cadmium zirconium nitride (CdZr$_{2}$N) (R3m, rhombohedral) by LDA → calculated band gap 0.0 eV
Au$_{2}$Ni$_{3}$Sn$_{2}$ intermetallic (R$\bar{3}$m, rhombohedral) by PBEsol → calculated band gap 0.0 eV
bismuth molybdenum nitride (BiMoN$_{3}$) (Cmcm, orthorhombic) by PBEsol (remark: doubtful: the gap is so narrow that the bands may be crossed or inverted) → calculated band gap 0.1 eV
ZrTiHfN3 (Imm2) by HSE06 → calculated band gap 0.0 eV
Pt$_{3}$S$_{4}$O$_{2}$ (R3, rhombohedral) by TASK → calculated band gap 1.2 eV
La$_{2}$Zn$_{2}$AlGa intermetallic (Cm, monoclinic) by HSE12s → calculated band gap 0.0 eV
β-TaNO (P21/c), +0.8% biaxial strain in the (010) plane by PBE0+SOC → calculated band gap 3.9 eV [experiment: unstrained TaNO (P21/c): band gap = 2.5 eV]
Rb2Na2HfTe4 (C222), on the lattice of Cs2Na2HfTe4 by HSE06 → calculated band gap 2.8 eV
GaAlB$_{2}$P$_{4}$ (Pm, monoclinic) by HSE12s → calculated band gap 1.2 eV
V$_{5}$Mo intermetallic (P$\bar{3}$m1, trigonal) by WC → calculated band gap 0.0 eV
Zr$_{2}$TaIr intermetallic (Cmmm, orthorhombic) by LDA → calculated band gap 0.0 eV
Y$_{2}$C$_{3}$N$_{6}$ (C2/m, monoclinic), -1.5% biaxial strain in the (001) plane by HISS → calculated band gap 4.1 eV
WSCl$_{4}$ (P$\bar{1}$, triclinic), at 0.5 GPa by HSE06+D3(BJ) → calculated band gap 2.7 eV
RbNaCdTe2 (I-4m2) by PBEsol → calculated band gap 1.0 eV
strontium nickel silicide (SrNiSi$_{3}$) (Fmm2, orthorhombic) by LDA → calculated band gap 0.0 eV
hexagonal Mn$_{3}$Ge by HISS → calculated band gap 0.0 eV [experiment: Mn3Ge (phase not stated): band gap = 0 eV (a metal, no gap)]